Calculated properties

formula, space group, system, method, remark, result
baddeleyite (ZrO2), -, "Te dopant on an O site, O site with Zr coordination number 4 and average bond distance 2.21 Å, supercell moment 0 μB for charge +4, 1 μB for charge +3", DD-r²SCAN, it has rearranged away from the named sites; one charge is never the lowest (negative U); an unsure charge correction; such values missed their lab check, "vertical PL energy, conduction band electron captured by the defect at q = +4 1.27 eV; E_abs for electron photoemission to the conduction band from q = +3 (vertical) 4.22 eV"
diamond cubic Si, -, "substitutional Au atom paired with a substitutional Sb atom, total magnetic moment 2 μB for q = 0 and 1 μB for q = -1", DD-r²SCAN, the spin is unsure; such values missed their lab check, "vertical PL energy, conduction band electron captured by the defect at q = 0 0.23 eV; E_abs for electron photoemission to the conduction band from q = -1 (vertical) 0.54 eV; vertical photoluminescence energy for hole capture at charge -1 0.61 eV; vertical absorption energy for exciting a valence band electron to the defect at charge 0 0.92 eV"
monoclinic HfO2, P21/c, "La on Hf's site next to a vacancy of O, on the O site with 3 Hf neighbours at a mean 2.08 Å, net spin 0 μB at charge -1 and 1 μB at charge -2", HISS, the host also self-traps holes; such values missed their lab check, vertical photoluminescence energy for hole capture at charge -2 5.38 eV
4H-SiC, -, "Pd dopant on a Si site, Si(h) site, total magnetization 3 μ_B (q = -1) and 2 μ_B (q = -2)", HSE06, such energies were too low in their lab check, "vertical PL energy, conduction band electron captured by the defect at q = -1 0.33 eV; E_abs for electron photoemission to the conduction band from q = -2 (vertical) 0.86 eV; vertical photoluminescence energy for hole capture at charge -2 2.28 eV; vertical absorption energy for exciting a valence band electron to the defect at charge -1 2.81 eV"